Computed values

r²SCAN+rVV10 predicts that the etch step (*O)(*Si)(*SiH)SiH + H2O2(g) → (*O)(*SiH)SiH(OH) + *Si(OH) (H2O2 breaking the Si-Si back bond; O inserted in one of its back bonds) on mono-H-terminated Si(100)-(2×1) (one H bonded to each dimer atom) (lateral cell area of 1.18 nm²) has a zero-point energy correction to the reaction energy, from separated reactants to product of 0.07 eV.